First-principles data

crystal & space group & case & method & remark & result \\
\hline
tetragonal La-Y-Li-Ag compound La$_2$Y$_4$Li$_5$Ag & I4/mmm, No. 139 & - & r2SCAN meta-GGA & - & cell volume per atom 26.6 Å³ per atom \\
zircon-type GdVO$_4$ & - & -1.6% axial strain in the [001] direction & HSE06 hybrid DFT & - & magnetic moment per atom 1.17 Bohr magnetons per atom \\
hexagonal molybdenum iridium silicide MoIrSi & P-62m, No. 189 & - & MACE-MPA-0 (machine-learned potential) & - & cell volume per atom 14.0 Å³ per atom \\
monoclinic calcium yttrium ruthenium oxide Ca$_2$YRuO$_6$ & C2/m, No. 12 & - & SevenNet-0 (machine-learned potential) & not the ground state & K$_0$ 138 GPa \\